With DFT (PBE), we obtain for the SnPb3 (0001) surface (P6_3/mmc) (14.1 Å thick) a workfunction of 3.68 eV.
Calculations on the (0001) surface of AlP (R-3m) (13.2 Å film) with revTPSS yield a workfunction of 4.57 eV.
Calculations on the SnGe (001) surface (Pmma) (12.5-Å-thick slab passivated with hydrogen) with DFT (PBE) yield a workfunction of 4.62 eV.
With DFT (PBE), we obtain for the monoclinic Cr3Se4 (001) surface (17.2 Å thick) a workfunction of 4.86 eV.